Computed values

According to DD-PBE0 on HSE06 geometries, interstitial Pt in beta-Si3N4 (P63/m) (charge -1, spin 1/2, about C3h symmetry, nucleus: N with 3 Si at 1.74 to 1.77 Å, 2.55 Å from the atom with the most spin, mean of 3 alike) (remark: this charge is never the stable one) has an a_iso(¹⁴N) of 13.4 MHz, an axial part b of the ¹⁴N hyperfine interaction (A∥ = a_iso + 2b) of 4.29 MHz, a ¹⁴N NQCC of -1.63 MHz and a Voronoi spin population of the atom of 0.081 electrons.